formula	case	method	remark	ideal coercive field from the steepest point of the switching energy profile, forward [MV/cm]	ideal coercive field from the steepest point of the switching energy profile, backward [MV/cm]
Ca/Ta co-substituted Pca2₁ Hf0.5Zr0.5O2 (Ca on 6.25% of cation sites, Ta on 12.5% of cation sites)	no applied stress, Hf13Zr13Ta4Ca2O64 quasirandom supercell (one configuration), homogeneous reversal via polar-spacer layer interchange	r2SCAN+rVV10	this method missed its lab check; real films switch at far lower fields	9.6	10.3
polar orthorhombic HfO2 (space group Pca2_1) with 6.25% of the cations replaced by La and 3.12% of the anions replaced by H	stress-free, single Hf30La2O62H2 special quasirandom structure, collective polarization reversal through the Pbcm intermediate with oxygen crossing the cation planes	GGA-PBEsol	the same calculation in r2SCAN+rVV10 missed its lab check; real films switch at far lower fields	17.9	17.9
wurtzite-type GaN with lithium substituted on 4.17% and hafnium on 8.33% of the cation sites	zero stress, single Ga42Hf4Li2N48 SQS, homogeneous polarization switching via the nonpolar h-BN-like phase	GGA-PBEsol	the same calculation in r2SCAN+rVV10 missed its lab check; real films switch at far lower fields	30.6	29.2
Pca2₁ HfO2 with 6.25% Y on cation sites, compensated by vacancies on 1.56% of O sites	(001)-oriented film at +1% epitaxial strain, biaxial, one Hf30Y2O63 special quasirandom structure, uniform switching through the Pbcm phase, oxygen ions passing through the cation planes	r2SCAN+rVV10	this method missed its lab check; real films switch at far lower fields	18.1	17.6
La/V co-substituted Pca2₁ ZrO2 (La on 9.38% of cation sites, V on 9.38% of cation sites)	no applied stress, Zr26La3V3O64 quasirandom supercell (one configuration), homogeneous reversal via polar-spacer layer interchange	r2SCAN+rVV10	this method missed its lab check; the polar phase is strongly distorted; real films switch at far lower fields	4.0	5.9
Pca2₁ ZrO2 with 6.25% Ga on cation sites, compensated by vacancies on 1.56% of O sites	(001)-oriented film at -1% epitaxial strain, biaxial, one Zr30Ga2O63 special quasirandom structure, uniform switching through the Pbcm phase, oxygen ions passing through the cation planes	r2SCAN+rVV10	this method missed its lab check; real films switch at far lower fields	14.3	11.6
Pca2₁ Hf0.5Zr0.5O2 with 6.25% Ca on cation sites, compensated by vacancies on 3.12% of O sites	(001)-oriented film at +2% epitaxial strain, biaxial, one Hf15Zr15Ca2O62 special quasirandom structure, uniform switching through the Pbcm phase, oxygen ions passing through the cation planes	DFT-LDA	the same calculation in r2SCAN+rVV10 missed its lab check; real films switch at far lower fields	17.3	17.3
Pca21 HfO2 with Se replacing 1.56% of the anions	stress-free Hf32O63Se supercell, uniform polarization switching with interchange of the polar and nonpolar layers	GGA-PBEsol	the same calculation in r2SCAN+rVV10 missed its lab check; real films switch at far lower fields	12.9	12.3
Pca2₁ Hf0.75Zr0.25O2 with 3.12% Sr on cation sites, compensated by vacancies on 1.56% of O sites	zero stress, single Hf23Zr8SrO63 SQS, homogeneous polarization switching via the tetragonal phase	GGA-PBEsol	the same calculation in r2SCAN+rVV10 missed its lab check; real films switch at far lower fields	13.1	9.8
Sc/V co-substituted Pca2₁ HfO2 (Sc on 6.25% of cation sites, V on 6.25% of cation sites)	zero stress, single Hf28Sc2V2O64 SQS, homogeneous polarization switching via the tetragonal phase	GGA-PBEsol	the same calculation in r2SCAN+rVV10 missed its lab check; the tetragonal structure is distorted; real films switch at far lower fields	11.1	12.2
polar orthorhombic (Pca21) HfO2 with Sn on 6.25% of the cation sites	(001) film at 0% biaxial strain, one quasi-random Hf30Sn2O64 cell, uniform polarization reversal with oxygen crossing the cation planes, through Pbcm	r2SCAN+rVV10	this method missed its lab check; real films switch at far lower fields	17.1	17.2
anion-doped polar o-ZrO2 with 3.12% of the anion sites occupied by N and 1.56% of the O sites vacant as charge compensation	(111) film at 0% biaxial strain (Zr32O61N2 cell), homogeneous reversal with exchange of polar and spacer layer roles	DFT-LDA	the same calculation in r2SCAN+rVV10 missed its lab check; real films switch at far lower fields	10.5	6.5
polar orthorhombic (Pca21) ZrO2 with Mg on 6.25% of the cation sites and Nb on 12.5% of the cation sites	stress-free, one quasi-random Zr26Nb4Mg2O64 cell, uniform polarization reversal with the polar and spacer layers swapping roles	r2SCAN+rVV10	this method missed its lab check; another path to the same state is lower; real films switch at far lower fields	15.0	8.8
polar orthorhombic (Pca21) Hf0.75Zr0.25O2 with Ti on 6.25% of the cation sites	stress-free, one quasi-random Hf23Zr7Ti2O64 cell, uniform polarization reversal with oxygen crossing the cation planes, through Pbcm	r2SCAN+rVV10	this method missed its lab check; real films switch at far lower fields	15.7	15.7
orthorhombic (oIII, Pca2_1) ZrO2 with 1.56% of its oxygen sites left vacant without charge compensation	(001) film at +2% biaxial strain (Zr32O63 cell), homogeneous reversal with exchange of polar and spacer layer roles	DFT-LDA	the same calculation in r2SCAN+rVV10 missed its lab check; real films switch at far lower fields	28.5	25.6
wurtzite-type GaN with zinc substituted on 16.7% and titanium on 16.7% of the cation sites	uniform switching path through layered-hexagonal, (0001) film, ε_biax = 0%, one quasirandom Ga32Zn8Ti8N48 cell	r²SCAN	the same calculation in r2SCAN+rVV10 missed its lab check; real films switch at far lower fields	32.4	32.0